First-principles data

boron nitride (space group F-43m, cubic), Mg dopant on a B site (Mg_B), charge +1, spin 1, about C3v symmetry, nucleus: Mg with 4 N at 1.82 to 1.85 Å, part of the defect, 1.85 Å from the atom with the most spin / DD-PBE0 on HSE06 geometries (remark: probably depends on the cell's size; the isotropic part lacks core polarization) / A_iso(²⁵Mg) 10.3 MHz / anisotropic ²⁵Mg hyperfine coupling constant b (A∥ = a + 2b) 1.62 MHz
magnesia (space group Fm-3m, cubic), Ag dopant on a Mg site (Ag_Mg), charge 0, spin 1/2, about D4h symmetry, nucleus: Mg with 6 O at 2.09 to 2.13 Å, 2.99 Å from the atom with the most spin, mean of 8 alike / PBEsol on HSE06 geometries (remark: the isotropic part lacks core polarization) / A_iso(²⁵Mg) 0.63 MHz / anisotropic ²⁵Mg hyperfine coupling constant b (A∥ = a + 2b) -0.10 MHz
monoclinic ZrO2 (space group P21/c), C on O's site next to Mg on Zr's site, charge -1, spin 1/2, on the O site with 3 Zr at a mean 2.09 Å, about C1 symmetry, nucleus: Mg with 6 O at 2.03 to 2.43 Å and 1 C at 2.50 Å, part of the defect, 2.5 Å from the atom with the most spin / PBEsol on HSE06 geometries (remark: this charge is never the stable one; the isotropic part lacks core polarization) / A_iso(²⁵Mg) 0.46 MHz / anisotropic ²⁵Mg hyperfine coupling constant b (A∥ = a + 2b) -0.12 MHz
C (space group Fd-3m), Al on C's site next to Mg on C's site, charge +1, spin 1, about C3v symmetry, nucleus: Mg with 6 C at 1.99 to 2.25 Å and 1 Al at 2.12 Å, part of the defect, 1.99 Å from the atom with the most spin / PBEsol on HSE06 geometries (remark: the isotropic part lacks core polarization) / A_iso(²⁵Mg) 6.05 MHz / anisotropic ²⁵Mg hyperfine coupling constant b (A∥ = a + 2b) 1.45 MHz
alpha-quartz silicon dioxide (space group P3_221, trigonal), Mg–Mg complex (Mg_Si–Mg_Si), charge -1, spin 1/2, about C1 symmetry, nucleus: Mg with 4 O at 1.84 to 2.20 Å, part of the defect, 4.64 Å from the atom with the most spin / DD-PBE0 on HSE06 geometries (remark: the isotropic part lacks core polarization) / A_iso(²⁵Mg) 0.00 MHz / anisotropic ²⁵Mg hyperfine coupling constant b (A∥ = a + 2b) -0.04 MHz